[PBEsol] Al3Li [Pm-3m], Cl at a vacancy of Al near Al on Li's site (remark: not checked against measurements; may not be converged with the cell's size): formation energy relative to that of off-center Cl on Li's site = -0.81 eV